Simulation summary

trigonal MgAgCl3(10-10) (#162), 11.4 Å slab
functional: HSE06
conduction band minimum below the vacuum level: 3.72 eV

Sr2CoCuP2 (P-6m2), (11-20) surface, 7.8 Å film
functional: MS1
conduction band minimum below the vacuum level: 2.45 eV

BeCu2I4 (I-42m), (101) surface, 10.5 Å film
functional: r2SCAN+D4
conduction band minimum below the vacuum level: 2.26 eV

Rb2K2OBr2 (I4/mmm), (100) surface, 10.3 Å film
functional: HSE06
conduction band minimum below the vacuum level: 1.33 eV

SiC (silicon carbide), ultrathin sheet
functional: r²SCAN
conduction band minimum below the vacuum level: 2.31 eV

Cd6SSe4Te (C2), (100) surface, 6.5 Å film
functional: r²SCAN
conduction band minimum below the vacuum level: 3.94 eV

trigonal GaBN2(11-20) (#156), 8.6 Å slab
functional: HSE06
conduction band minimum below the vacuum level: 2.45 eV

rhombohedral GaAl3PSb3(11-20) (#160), 8.5 Å slab
functional: HSE06
conduction band minimum below the vacuum level: 3.92 eV

trigonal CoBr2 (cobalt dibromide) (#164), ultrathin sheet, 2-layer-thick film
functional: rVV10
conduction band minimum below the vacuum level: 5.78 eV

Al2SSe2 (Imm2), (100) surface, 11.4 Å film
functional: HISS
conduction band minimum below the vacuum level: 3.57 eV

hexagonal Ca3SeC3(11-20) (#187), 8.1 Å slab
functional: PBEsol
conduction band minimum below the vacuum level: 2.34 eV

orthorhombic CsKZnSn(0 1 0) (#40), 12.3 Å slab
functional: HSE06
conduction band minimum below the vacuum level: 2.26 eV